Simulation summary

Formula; Symmetry; Theory; Result
triclinic YMoN2(02-1) surface; P-1; r²SCAN; work function 2.3 eV
RuB2; Pmmn; r²SCAN; "resistivity at 300 K of a square wire 8 nm wide in r2SCAN, with any correction for spin-orbit coupling 40.6 μΩ cm; Drude lifetime of the electrons at 300 K in r2SCAN, with any correction for spin-orbit coupling 13.0 fs; phonon-limited resistivity at 77 K by Ziman's formula in r2SCAN, with any correction for spin-orbit coupling 2.83 μΩ cm; plasma energy in r2SCAN, with any correction for spin-orbit coupling 3.65 eV; rise of the phonon-limited resistivity with temperature at 300 K 0.425 % per K; ratio of the highest to the lowest resistivity by direction in r2SCAN, with any correction for spin-orbit coupling 1.69"